Computed values

Si0.5Ge0.5(100)-(2×1), with one H on each dimer atom, then modified (H replaced by Cl: 0.8 per nm²), recoil ejection of SiCl from the surface, kick along the outward normal to the group SiCl as a whole, which has 3 Si-Ge bonds to the surface and whose Si lies 1.94 Å below the highest atom, 1.22 nm² cell at 0 K, one trajectory after a recoil of 8.045 eV by r2SCAN molecular dynamics => magnetic moment summed over the atomic spheres of the SiCl at 128.96 fs 0.21 Bohr magnetons, magnetic moment summed over the atomic spheres of the SiCl at 164.16 fs 0.23 Bohr magnetons